Simulation summary

ordered Zr0.2Ti0.8Fe in No. 123
functional: PBEsol+DMFT
largest lasting moment of a d shell in the paramagnet: 0.188 μB
largest instantaneous moment of a d shell: 1.676 μB
mass enhancement of the quasiparticles: 1.332

PtNiSi in No. 129
functional: PBEsol+DMFT
largest lasting moment of a d shell in the paramagnet: 0.000 μB
largest instantaneous moment of a d shell: 0.948 μB
mass enhancement of the quasiparticles: 1.083

iron metagermanate clinopyroxene in No. 15, (001) surface, t_film = 5.0 Å
functional: PBEsol+DMFT
largest lasting moment of a d shell in the paramagnet: 3.865 μB
largest instantaneous moment of a d shell: 3.884 μB

Pd2Mn3Ni2 in Fmm2
functional: PBEsol+DMFT
largest lasting moment of a d shell in the paramagnet: 3.566 μB
largest instantaneous moment of a d shell: 3.717 μB

AlB2-type TiB2 in P6/mmm, Cr substituting for Ti, 12.5% Cr
functional: PBEsol+DMFT
largest lasting moment of a d shell in the paramagnet: 0.531 μB
largest instantaneous moment of a d shell: 2.007 μB

MnAuO3 in P21/m, neutral O vacancy (next to 1 Au and 2 Mn), 30-atom cell
functional: PBEsol+DMFT
remark: not the ground state
largest lasting moment of a d shell in the paramagnet: 3.932 μB
largest instantaneous moment of a d shell: 4.018 μB

KMnSb in No. 129, (100) surface, t_film = 9.1 Å
functional: PBEsol+DMFT
remark: not the ground state
largest lasting moment of a d shell in the paramagnet: 3.804 μB
largest instantaneous moment of a d shell: 3.900 μB

MnB2TiO6 in No. 148
functional: PBEsol+DMFT
largest lasting moment of a d shell in the paramagnet: 4.856 μB
largest instantaneous moment of a d shell: 4.871 μB

normal spinel ZnV2O4
functional: PBEsol+DMFT
remark: not the ground state
largest lasting moment of a d shell in the paramagnet: 1.905 μB
largest instantaneous moment of a d shell: 2.135 μB

ZrNi5As in P4/mmm
functional: PBEsol+DMFT
largest lasting moment of a d shell in the paramagnet: 0.045 μB
largest instantaneous moment of a d shell: 1.022 μB

BaRuPF in No. 129
functional: PBEsol+DMFT
largest lasting moment of a d shell in the paramagnet: 0.086 μB
largest instantaneous moment of a d shell: 1.423 μB
mass enhancement of the quasiparticles: 1.101

MnCo2Se6 in No. 12
functional: PBEsol+DMFT
largest lasting moment of a d shell in the paramagnet: 3.096 μB
largest instantaneous moment of a d shell: 3.343 μB

ScRh3B4 in No. 176, neutral missing Sc atom (VSc), 32-atom simulation cell
functional: PBEsol+DMFT
largest lasting moment of a d shell in the paramagnet: 0.050 μB
largest instantaneous moment of a d shell: 1.266 μB

Zr4TiCrN6 in No. 156, B on the N site (BN) (site 3 of 6), 1 of 24 replaced
functional: PBEsol+DMFT
largest lasting moment of a d shell in the paramagnet: 1.959 μB
largest instantaneous moment of a d shell: 2.469 μB

TiRu2Ni in No. 123
functional: PBEsol+DMFT
largest lasting moment of a d shell in the paramagnet: 0.122 μB
largest instantaneous moment of a d shell: 1.575 μB
mass enhancement of the quasiparticles: 1.229

HfZrTi2Al3 in No. 38
functional: PBEsol+DMFT
largest lasting moment of a d shell in the paramagnet: 0.198 μB
largest instantaneous moment of a d shell: 1.639 μB
mass enhancement of the quasiparticles: 1.149

Fe5Ge3 in P63/mcm, Co substituting for Fe (8-fold site), 1 in 20
functional: PBEsol+DMFT
largest lasting moment of a d shell in the paramagnet: 1.778 μB
largest instantaneous moment of a d shell: 2.335 μB

NiAg8In5 in No. 38, Zn on the In site (ZnIn) (site 2 of 5), 10% Zn doping
functional: PBEsol+DMFT
largest lasting moment of a d shell in the paramagnet: 0.159 μB
largest instantaneous moment of a d shell: 0.972 μB

HfNbTi2O8 in No. 25, neutral missing Ti atom (VTi) (site 2 of 2), 24-atom simulation cell
functional: PBEsol+DMFT
largest lasting moment of a d shell in the paramagnet: 0.013 μB
largest instantaneous moment of a d shell: 1.199 μB

V2Pt9Au in No. 123, Ni on the Pt site (Ni_Pt) (site 4 of 4), 1 of 18 replaced
functional: PBEsol+DMFT
largest lasting moment of a d shell in the paramagnet: 0.728 μB
largest instantaneous moment of a d shell: 1.966 μB

Co2FeSi in Fm-3m, Ag substituting for Fe, 1 in 8
functional: PBEsol+DMFT
largest lasting moment of a d shell in the paramagnet: 2.525 μB
largest instantaneous moment of a d shell: 2.729 μB

PdAuO2 in No. 194
functional: PBEsol+DMFT
largest lasting moment of a d shell in the paramagnet: 0.660 μB
largest instantaneous moment of a d shell: 1.298 μB

TiCo2Pt in No. 123, neutral missing Pt atom (VPt), 32-atom simulation cell
functional: PBEsol+DMFT
largest lasting moment of a d shell in the paramagnet: 0.435 μB
largest instantaneous moment of a d shell: 1.603 μB

Ti2W2C3 in No. 160
functional: PBEsol+DMFT
largest lasting moment of a d shell in the paramagnet: 0.078 μB
largest instantaneous moment of a d shell: 1.537 μB

Co3Pd in No. 187
functional: PBEsol+DMFT
largest lasting moment of a d shell in the paramagnet: 1.087 μB
largest instantaneous moment of a d shell: 1.713 μB
mass enhancement of the quasiparticles: 2.658

In2V2O7 in No. 12, (110) surface, t_film = 5.1 Å
functional: PBEsol+DMFT
largest lasting moment of a d shell in the paramagnet: 0.151 μB
largest instantaneous moment of a d shell: 1.514 μB

RuCo3CuAl3 in No. 99
functional: PBEsol+DMFT
largest lasting moment of a d shell in the paramagnet: 1.229 μB
largest instantaneous moment of a d shell: 1.717 μB

VPdS2 in No. 187
functional: PBEsol+DMFT
largest lasting moment of a d shell in the paramagnet: 0.316 μB
largest instantaneous moment of a d shell: 1.816 μB

Cu3Au-type CrPt3
functional: PBEsol+DMFT
largest lasting moment of a d shell in the paramagnet: 3.363 μB
largest instantaneous moment of a d shell: 3.645 μB

Ti5C4O in No. 71, (001) surface, t_film = 15.2 Å
functional: PBEsol+DMFT
largest lasting moment of a d shell in the paramagnet: 0.083 μB
largest instantaneous moment of a d shell: 1.539 μB
mass enhancement of the quasiparticles: 1.141

CuSbTe in No. 62, Fe on the Cu site (FeCu), 1 of 8 replaced
functional: PBEsol+DMFT
largest lasting moment of a d shell in the paramagnet: 2.832 μB
largest instantaneous moment of a d shell: 2.939 μB

Mn2Pt9Sn in No. 123, neutral missing Pt atom (VPt) (site 4 of 4), 24-atom simulation cell
functional: PBEsol+DMFT
largest lasting moment of a d shell in the paramagnet: 3.995 μB
largest instantaneous moment of a d shell: 4.092 μB